DFT results

Ni2Fe3Mn (space group P4/mmm) by PBEsol (remark: doubtful) -> ΔE_f -0.02 eV/atom
LiNa3H8N4 (space group C2) by PET-OMAD-S (machine-learned potential) -> ΔE_f -0.44 eV/atom
wolframite-type scandium orthotantalate by SevenNet-l3i5+D3(BJ) (machine-learned potential) -> ΔE_f -3.24 eV/atom
YNi2Ge2 (space group I4/mmm) by LDA (remark: doubtful: it includes the strain energy of another functional's geometry) -> ΔE_f -0.72 eV/atom
Ni5Cu3 (space group I4/mmm) by SevenNet-l3i5 (machine-learned potential) -> ΔE_f 0.02 eV/atom
NbTaY2O8 (space group Immm) by PBE -> ΔE_f -3.09 eV/atom
ordered Mg0.5Zn0.5Se (space group R3m) by RPBE (remark: doubtful: it includes the strain energy of another functional's geometry) -> ΔE_f -0.92 eV/atom
Pd6SiGe2 (space group P-6) by PBE (remark: doubtful: it includes the strain energy of another functional's geometry) -> ΔE_f -0.50 eV/atom
zinc-blende cadmium(II) telluride by revTPSS (remark: doubtful: it includes the strain energy of another functional's geometry) -> ΔE_f -0.35 eV/atom; vs experiment: formation enthalpy -24 kcal/mol, or -0.52 eV/atom (300 K)
ordered Zn0.75Cd0.25Se (space group P-43m) by PET-OMAD-S+D3(BJ) (machine-learned potential) -> ΔE_f -0.56 eV/atom
ordered Sn0.75Ge0.25Se2 (space group P-3m1) by optB86b-vdW (remark: doubtful: it includes the strain energy of another functional's geometry) -> ΔE_f -0.30 eV/atom
Sn2CSi9 (space group P3) by PBE -> ΔE_f 0.15 eV/atom